{"formula": "reaction Ru(acac)3* + H* → Ru(acac)2* + Hacac* on Ru(0001) precovered with 7.5 H per nm²", "case": "1.59 nm² cell, Hacac: acetylacetone (enol), acac: acetylacetonate", "xc": "harmonic transition-state theory on RPBE//rev-vdW-DF2", "remark": "the barrier may be too low, as DFT didn't follow the whole path; DFT didn't follow the whole path; may be too fast, as any rise to the separated fragments isn't counted", "log10 of the forward rate constant in site⁻¹ s⁻¹ at 200 °C and unit coverages": -4.1, "log10 of the forward rate constant in site⁻¹ s⁻¹ at 300 °C and unit coverages": -1.0, "log10 of the forward rate constant in site⁻¹ s⁻¹ at 400 °C and unit coverages": 1.1}
{"formula": "dissociation of adsorbed CH2C(CH)N into adsorbed CH2CCH and N on Ni/Si-terminated NiSi(010) (b < a < c setting)", "xc": "harmonic transition-state theory on r2SCAN+rVV10//rev-vdW-DF2", "remark": "the same calculation in rev-vdW-DF2 missed its lab check on barriers", "log10 kf(200 °C) in s⁻¹": -1.6, "log10 kf(300 °C) in s⁻¹": 1.1, "log10 kf(400 °C) in s⁻¹": 3.0, "log10 of the reverse rate constant in s⁻¹ at 300 °C, per site at unit coverages": -8.8}
{"formula": "reaction Rh(cod)(Cp)* → Rh(cyclo[CH2CH2CHCHCH2CHCHCH])(Cp)* + H* on Rh(111) precovered with 5.7 NH per nm²", "case": "1.57 nm² cell, cod: 1,5-cyclooctadiene", "xc": "harmonic transition-state theory on r2SCAN+rVV10//rev-vdW-DF2", "remark": "the same calculation in rev-vdW-DF2 missed its lab check on clean surfaces' barriers; the slab's lower magnetic state isn't used; may be too fast, as any rise to the separated fragments isn't counted", "log10 kf(200 °C) in s⁻¹": 1.9, "log10 kf(300 °C) in s⁻¹": 3.8, "log10 kf(400 °C) in s⁻¹": 5.2, "log10 of the unblocked reaction probability per gas-surface encounter at 300 °C (no blocking by the layer)": -3.3}
{"formula": "bond scission of adsorbed MoO3 that gives MoO2* and O* on molybdenum (321)", "xc": "harmonic transition-state theory on optB88-vdW//rev-vdW-DF2", "remark": "the same calculation in rev-vdW-DF2 missed its lab check on barriers", "log10 kf(200 °C) in s⁻¹": 10.4, "log10 kf(300 °C) in s⁻¹": 10.8, "log10 kf(400 °C) in s⁻¹": 11.1, "log10 of the reverse rate constant in s⁻¹ at 300 °C, per site at unit coverages": 3.4, "log10 γ at 300 °C, γ = reaction probability per gas-surface collision": 0.0}